Simulation summary

| crystal | symmetry | case | theory | remark | result |
|---|---|---|---|---|---|
| Pd3Ag2Sn intermetallic | P2/m | (001) surface, 20.8 Å slab | DFT (r2SCAN) | - | mean distance to the closest neighbouring atom 2.751 Å; slab thickness between the outermost nuclei 18.83 Å; minimum atomic pair distance r_min 2.704 Å |
| Al2In2PSb3 | Cm | - | hybrid DFT (HSE06) | - | minimum atomic pair distance r_min 2.392 Å |
| LaPd4Ag2 intermetallic | I4/mmm | Ag(Pd)^{0} center, 28-atom simulation cell, with respect to the elemental phases | r²SCAN+SOC | doubtful: it includes the strain energy of another functional's geometry | formation energy E_f 0.33 eV |
| As3Rh6SiSr | P-6m2 | - | HISS | - | D(E) averaged from about 0.4 eV below to about 0.4 eV above EF 0.316 states/eV per atom |
| copper aluminum selenide (CuAlSe2) | R3m | (11-20) surface, 11.9 Å slab | DFT (r2SCAN) | - | valence band maximum below the vacuum level 4.93 eV |
| GeSc2SiV2 | P4mm | Hf(Sc) center (5-fold site), 25% Hf substitution | DFT-PBEsol | - | D(E) averaged from about 0.4 eV below to about 0.4 eV above EF 0.833 states/eV per atom; M_tot per cell 0.000 μB; maximum spin magnetic moment on a single atom 0.000 μB |
| Ta6RhPt5 intermetallic | Immm | Pt(Ta)^{0} center (next to 6 Pt, 2 Rh and 4 Ta), 36-atom simulation cell, with respect to the elemental phases | hybrid DFT (HSE06) | doubtful: it includes the strain energy of another functional's geometry | formation energy E_f 0.27 eV |
| barium titanium oxide (Ba2Ti2O5) | P4/mmm | Vac(Ba)^{0} center (8-fold site), 36-atom simulation cell, with respect to the elemental phases | hybrid DFT (HSE06) | doubtful: it includes the strain energy of another functional's geometry | formation energy E_f 3.28 eV |
| TiNiZnIn intermetallic | F-43m | - | WC | - | B0 143 GPa |
| B1 OZn | - | Ca(Zn) center, 3.7% Ca substitution | hybrid DFT (HSE06) | - | unit-cell edge length a 4.294 Å; mean distance between the dopant and its 6 nearest neighbours 2.251 Å; volume change per atom 1.390 % |
| InAl2NP2 | I-4m2 | (100) surface, 7.5 Å film | DFT (r2SCAN) | - | γ_surf 0.75 J m⁻² |
| CaZnIn5 | P4/mmm | Ga substituting for In (12-fold site), 1 in 20 | optB88-vdW | - | D(E) averaged from about 0.4 eV below to about 0.4 eV above EF 0.441 states/eV per atom |
| Ag2AlAsS4 | P1 | Ge(As) center, on 1 of 4 sublattice sites | hybrid DFT (HSE06) | doubtful | computed largest energy gap near the Fermi level 0.618 eV |
| CdZrBi | P4/nmm | - | MACE-MPA-0 (machine-learned potential) | - | volume 25.4 Å^3/atom |
| beta-Cr2N | P-31m | As substituting for N (site 1 of 2), 11.1% As | PBEsol+DMFT | - | largest paramagnetic-state d-shell local moment at long times 0.399 μB; largest instantaneous d-shell moment m_inst 2.055 μB |
| Fe4CoNi3B4 | Amm2 | - | DFT-PBEsol | - | volume 8.6 Å^3/atom |
| magnesium zinc telluride (Mg2ZnTe3) | Cc | (010) surface, 20.1 Å slab | HSEsol | - | computed minimum vertical band gap 2.876 eV |
| CsLiCl2 | P4/nmm | (001) surface, 9.4 Å film | PET-OMAD-S (machine-learned potential) | - | γ_surf 0.08 J m⁻² |
| BaCl2O8 | Fddd | O(i)^{0} center, calculated in a cell of 44 atoms | DD-RSH-CAM | - | computed largest energy gap near the Fermi level 10.21 eV; computed HOMO-LUMO energy gap ΔEHL 10.21 eV |
| tantalum tungsten oxide (Ta2W2O11) | R-3m | free-standing 2D crystal, 2 monolayers | TM | - | valence band maximum below the vacuum level 8.89 eV |
| Ca5Mg | P4/mmm | (110) surface, 11.1 Å film | DFT-PBEsol | - | work function Φ 2.88 eV |
| MgPt5Ag2 | I4/mmm | (100) surface, 3.9 Å film | DFT (r2SCAN) | - | work function Φ 4.88 eV |
| Al4AsGa4P7 | Cm | C(P) center (site 6 of 7), on 1 of 21 sublattice sites | DFT (LDA) | doubtful: it includes the strain energy of another functional's geometry | energy of substitution 2.49 eV |
| NbMnCoGa intermetallic | F-43m | (110) surface, 4.2 Å slab | hybrid DFT (HSE06) | doubtful | computed band gap 0.35 eV |